HSE06 predicts that CsK2InCl4 (space group P2/m) has an E_f of -1.76 eV atom⁻¹.

MS1 predicts that cubic Mg2Sc6C (space group No. 225) has an E_f of -0.21 eV atom⁻¹.

optB88-vdW gives monoclinic Ba6SeSTe4 (space group No. 12) (remark: doubtful: it includes the strain energy of another functional's geometry) an E_f of -2.00 eV atom⁻¹.

r2SCAN+rVV10 predicts that monoclinic Mn2HgSeTe2 (space group No. 8) (remark: not the ground state; doubtful: it includes the strain energy of another functional's geometry) has an E_f of -0.48 eV atom⁻¹.

PBEsol predicts that cubic NbCu5 (space group No. 216) has an E_f of 0.10 eV atom⁻¹.

WC gives monoclinic La4Ga2Pb3Ge3 (space group No. 5) (remark: doubtful: it includes the strain energy of another functional's geometry) an E_f of -0.52 eV atom⁻¹.

r²SCAN predicts that tetragonal CGe2Pb4Si (space group No. 121) has an E_f of 0.62 eV atom⁻¹.

PBEsol predicts that tetragonal HfTaIr4Zn2 (space group No. 123) has an E_f of -0.61 eV atom⁻¹.

HSE06 predicts that rhombohedral Mg2AuCu3 (space group No. 166) has an E_f of -0.24 eV atom⁻¹.

PBEsol predicts that tetragonal ordered Sn0.125Ge0.875 (space group No. 115) has an E_f of 0.03 eV atom⁻¹.

r²SCAN gives orthorhombic ordered PbS0.75Te0.25 (space group No. 38) an E_f of -0.61 eV atom⁻¹.

LAK predicts that monoclinic Y4CNS2 (space group No. 10) has an E_f of -1.81 eV atom⁻¹.